Simulation summary

Calculations on Rh3Ga (space group P63/mmc) with HSE06 yield an elastic constant C33 of 450.8 GPa, an elastic constant C44 of 39.59 GPa, a polycrystalline Poisson's ratio ν (Hill average) of 0.383, a polycrystalline longitudinal sound velocity of 5.329 km s⁻¹, a transverse wave speed cT in a polycrystalline solid of 2.322 km s⁻¹ and a Debye temperature (elastic) of 326.9 K.
With r2SCAN, we obtain for KTlS5 (space group Cm) an atomic volume of 28.0 A^3/atom.